Simulation summary

[GGA-PBEsol] Bi₂Pb₄O (I4/mmm): ΔHf = -0.23 eV per atom
[r2SCAN+D3(BJ)] TaOBr₂I (C2/m): ΔHf = -1.69 eV per atom
[GGA-PBEsol] MgRuCuSn (F-43m): ΔHf = -0.06 eV per atom
[BEEF-vdW] Al4PAsSb2 (I-4): ΔHf = -0.33 eV per atom
[r²SCAN] NaBiF4 (I41/amd): ΔHf = -2.75 eV per atom
[GGA-PBEsol] Al₃AgCu₂ (P4/mmm): ΔHf = -0.12 eV per atom
[r2SCAN+D3(BJ)] tetragonal silicon disulfide: ΔHf = -0.82 eV per atom; vs lab value: SiS2 (Ibam): formation enthalpy -250.6 kJ/mol, or -0.8658 eV/atom (298 K)
[HSE] calcium pyrophosphate (Ca₂P₂O₇) (C2/m): ΔHf = -2.94 eV per atom; vs lab value: Ca2P2O7 (SOL-A): formation enthalpy -797.5 kcal/mol (298 K)
[HSE] strontium telluride (SrTe) (P6₃/mmc) (remark: doubtful: it includes the strain energy of another functional's geometry): ΔHf = -1.89 eV per atom
[AM05] zircon-type bismuth vanadate: ΔHf = -1.96 eV per atom
[r²SCAN] MgCdO2 (R-3m): ΔHf = -2.06 eV per atom
[PET-OMAD-S (machine-learned potential)] In₃Al₉Ru₄ (P2/m): ΔHf = -0.35 eV per atom
[HSE] PtWS₃Te (P3m1) (remark: doubtful: it includes the strain energy of another functional's geometry): ΔHf = -0.30 eV per atom
[DFT-LDA] V₆GeSn₅ (P3m1) (remark: doubtful: it includes the strain energy of another functional's geometry): ΔHf = 0.67 eV per atom
[RPA@r2SCAN] tetragonal antiperovskite Li₂HOCl: ΔHf = -1.84 eV per atom
[GGA-PBEsol] Ba3SrBr4I4 (I4mm): ΔHf = -2.19 eV per atom
[HSE] Rh₂Ta (Cmcm) (remark: doubtful: it includes the strain energy of another functional's geometry): ΔHf = -0.64 eV per atom
[MS-B86bl] Cd2Hg3Se5 (R3m): ΔHf = -0.33 eV per atom
[revTPSS] zirconium monosulfide (ZrS) (P-62m) (remark: doubtful: it includes the strain energy of another functional's geometry): ΔHf = -1.45 eV per atom
[r²SCAN] IrScLa (P4/nmm): ΔHf = -0.78 eV per atom
[TPSS] LiH₂PO₃S (Cm) (remark: doubtful: it includes the strain energy of another functional's geometry): ΔHf = -1.40 eV per atom
[PET-OMAD-S+D3(BJ) (machine-learned potential)] Hg₂Cd₃STe₄ (R3m): ΔHf = -0.22 eV per atom
[GGA-PBEsol] Rb₃CsS₂ (P-4m2): ΔHf = -1.05 eV per atom
[r²SCAN] La4Pt2SiGe5 (Fmm2): ΔHf = -1.03 eV per atom
[DFT-LDA] VZnAgO₄ (I-4): ΔHf = -1.78 eV per atom
[MACE-MPA-0 (machine-learned potential)] PtTa (P4/mmm): ΔHf = -0.65 eV per atom
[HSE] YSc₂N₃ (Pmmn) (remark: doubtful: it includes the strain energy of another functional's geometry): ΔHf = -2.00 eV per atom
[r²SCAN] TiTaCd2 (P4/mmm): ΔHf = 0.11 eV per atom
[GGA-PBEsol] Sc3Ni2Zn (P4/mmm): ΔHf = -0.46 eV per atom
[r²SCAN] Al₂In₃P₂Sb₃ (R3m): ΔHf = -0.25 eV per atom
[HSE] Ti₅HfN₆ (P-6m2): ΔHf = -1.71 eV per atom
[MACE-MPA-0 (machine-learned potential)] Pd₈Pt₂NbTa (C2/m): ΔHf = -0.44 eV per atom